DFT results

| Crystal | System | Theory | Remark | VBM at Γ relative to the vacuum level above [eV] | Layer 1 character of the valence-band maximum (bottom layer = 1) [%] | Layer 2 character of the valence-band maximum (bottom layer = 1) [%] | Layer 3 character of the valence-band maximum (bottom layer = 1) [%] | Layer 4 character of the valence-band maximum (bottom layer = 1) [%] | Layer 5 character of the valence-band maximum (bottom layer = 1) [%] |
|---|---|---|---|---|---|---|---|---|---|
| 5-layer stack of WSe2 in AbA BcB CaC AcA CbC stacking | stacking notation starts at the bottom, capitals mark anions | r2SCAN+rVV10 | not checked against measurements | -5.124 | 2 | 15 | 37 | 36 | 11 |